Computed values

1. CdS in R3m, (11-23) surface: r²SCAN surface formation energy 0.57 J m-2
2. ScTi$_{2}$Ru$_{3}$ in P-3m1, (10-14) surface: r²SCAN surface formation energy 2.72 J m-2
3. LuMgAu2Sn2 in P-4m2, (110) surface: r²SCAN surface formation energy 1.11 J m-2
4. HgCd$_{3}$Se$_{4}$ in Pmn2$_{1}$, (010) surface: r²SCAN+rVV10 surface formation energy 0.35 J m-2
5. HgIn in R-3m, (01-12) surface: r²SCAN+rVV10 surface formation energy 0.52 J m-2
6. CaSm$_{2}$Se$_{4}$ in I-42d, (100) surface: r²SCAN surface formation energy 0.67 J m-2
7. Ga$_{3}$AlAs$_{4}$ in I-42m, (001) surface: r²SCAN surface formation energy 0.96 J m-2
8. Sc$_{2}$Al$_{5}$Si in P4/mmm, (113) surface: PBEsol surface formation energy 1.25 J m-2
9. Cu$_{3}$TaTe$_{4}$ in P-43m, (310) surface: r²SCAN (remark: may be polar) surface formation energy 0.55 J m-2
10. kesterite Ag$_{2}$FeSnS$_{4}$, (211) surface: r²SCAN (remark: may be polar) surface formation energy 0.44 J m-2
11. Ag3Au3Ge4Si6P12 in R3m, (31-42) surface: r²SCAN (remark: may be polar) surface formation energy 1.04 J m-2
12. Sm4MgRh in F-43m, (111) surface, another cut: r²SCAN surface formation energy 1.10 J m-2